## film of Al3Sc(111) on TiO2(001) (anatase type)
r2SCAN+rVV10 with HSE06 band edges results
electron Schottky barrier: 0.03 eV

## ZnTe(100) (F-43m)/CdS(100) (F-43m) heterojunction, fit 2
hybrid DFT (HSE06) results
remark: this method missed its lab check
conduction band offset (ZnTe relative to CdS): 1.37 eV

## P-31m Ta2N(10-10) on Pmc21 AlGaN2(100) [wurtzite (11-20)]
r2SCAN+rVV10 with HSE06 band edges results
remark: this method failed a lab check: a barrier's change between two metals on one substrate
electron Schottky barrier: 2.06 eV
hole Schottky barrier: 2.33 eV

## GaAs0.8125P0.1875/Al0.8125Ga0.1875As on GaAs(001)
HSE06+SOC results
conduction band offset (Al0.8125Ga0.1875As relative to GaAs0.8125P0.1875): 0.091 eV
valence band offset (GaAs0.8125P0.1875 relative to Al0.8125Ga0.1875As): 0.416 eV
theoretical energy gap of GaAs0.8125P0.1875: 1.459 eV
theoretical energy gap of Al0.8125Ga0.1875As: 1.967 eV